DFT results

With Boltzmann equation in PET-MAD, on a structure that the potential relaxed and DFT didn't, we obtain for SnAl₂CdSb₄ in I4̄, #82 (temperature: 300) a mean lattice thermal conductivity at 300 K by the Boltzmann equation in a learned potential of 10.59 W/(m K), a lattice thermal conductivity in its best direction at 300 K by the Boltzmann equation in a learned potential of 11.09 W/(m K), a lattice thermal conductivity in its worst direction at 300 K by the Boltzmann equation in a learned potential of 9.59 W/(m K), a ratio of the best direction's lattice thermal conductivity to the worst's at 300 K by the Boltzmann equation in a learned potential of 1.16, a mean lattice thermal conductivity with one isotope of each element at 300 K by the Boltzmann equation in a learned potential of 10.76 W/(m K) and a mean width of the phonons, as a share of their frequency, at 300 K by the Boltzmann equation in a learned potential of 0.73 %. With r2SCAN, we obtain for Ga₂Ni₂CoGe in Amm2, #38 an energy of formation of -0.30 eV/atom.